With DFT (r2SCAN), we obtain for LiSrBi intermetallic (space group P6_3/mmc) a me* of 0.36 m0.
With MS-B86bl, we obtain for the sodium aluminum telluride NaAlTe2 (space group R-3m) a me* of 0.30 m0.
Calculations on the zinc indium lead chloride ZnIn2PbCl6 (space group R3) with DFT (PBEsol) yield a me* of 0.44 m0.
Calculations on Mg2Si2PSb2As (space group C2) with DFT (PBEsol) yield a me* of 0.17 m0.